{"compound": "La4ZrN5", "space_group": "I4", "method": "r2SCAN", "absorption of a small sphere in water (400 to 700 nm) [μm²/μm³]": 6.8, "absorption of a small sphere in water (700 to 1350 nm) [μm²/μm³]": 13}
{"compound": "LaRh3", "space_group": "P63/mmc", "method": "r2SCAN", "absorption of a small sphere in water (400 to 700 nm) [μm²/μm³]": 13, "absorption of a small sphere in water (700 to 1350 nm) [μm²/μm³]": 3.4}
{"compound": "Sc3TaAl8", "space_group": "R3m", "method": "r2SCAN", "absorption of a small sphere in water (400 to 700 nm) [μm²/μm³]": 12, "absorption of a small sphere in water (700 to 1350 nm) [μm²/μm³]": 3.3}
{"compound": "NbCuGe", "space_group": "P4/nmm", "method": "r2SCAN", "absorption of a small sphere in water (400 to 700 nm) [μm²/μm³]": 12, "absorption of a small sphere in water (700 to 1350 nm) [μm²/μm³]": 4.5}
{"compound": "AcAuZn", "space_group": "P6_3/mmc", "method": "r2SCAN", "absorption of a small sphere in water (400 to 700 nm) [μm²/μm³]": 35, "absorption of a small sphere in water (700 to 1350 nm) [μm²/μm³]": 3.4}
{"compound": "BiIn2MoO8", "space_group": "Cmmm", "method": "r2SCAN", "absorption of a small sphere in water (400 to 700 nm) [μm²/μm³]": 6.0, "absorption of a small sphere in water (700 to 1350 nm) [μm²/μm³]": 13}
{"compound": "Ca2Ir4Ga3Al", "space_group": "P-4m2", "method": "r2SCAN", "absorption of a small sphere in water (400 to 700 nm) [μm²/μm³]": 16, "absorption of a small sphere in water (700 to 1350 nm) [μm²/μm³]": 5.3}
{"compound": "Zr3Au2Al4", "space_group": "C2/m", "method": "r2SCAN", "absorption of a small sphere in water (400 to 700 nm) [μm²/μm³]": 15, "absorption of a small sphere in water (700 to 1350 nm) [μm²/μm³]": 5.0}